First-principles data

## Al (aluminium) (space group Fm-3m), Si_Al-H_i pair, 108-site supercell, 4.36 Å apart, sharing 1 host neighbour, H beside 4 Al
DFT (r2SCAN) results
minimum H-Al distance: 1.85 angstrom